Computed values

crystal, space group, system, theory, remark, force constant k of the Li–As stretch (4 nearest As atoms) [eV/Å²], force constant k of the Li–In stretch (6 nearest In atoms) [eV/Å²]
cubic indium(III) arsenide, "F-43m, no. 216", "Li interstitial, charge +1", DFT (PBEsol), the host's gap nearly or wholly closes in this functional, 1.0, 0.8